{"formula": "Ta4N5", "sg": "I4/m", "case": "F migration by the interstitial mechanism, on the way F takes a site of N and pushes that atom out, in the fastest direction, along [001]", "xc": "PBEsol + harmonic transition-state theory on rescaled r2SCAN geometries and vibrations", "remark": "not checked against measurements; the barrier for three-dimensional diffusion is at rougher settings; one hop wasn't confirmed by a DFT saddle, so a barrier may be higher; most of the impurity would be trapped at vacancies, so a measured diffusivity would be lower", "log10 diffusivity (m²/s, T = 100 °C)": -48.8, "log10 diffusivity (m²/s, T = 400 °C)": -29.8, "log10 diffusivity (m²/s, T = 800 °C)": -21.0, "diffusion activation energy Q (from the slope of the Arrhenius plot at 400 °C) [eV]": 3.16, "log₁₀[D₀/(m² s⁻¹)] at 400 °C": -6.1}